First-principles data

[HSE06] Be5MnTe6 (Cm): Be–neighbour distance averaged over the 4 closest atoms = 2.458 Å, Mn–neighbour distance averaged over the 4 closest atoms = 2.693 Å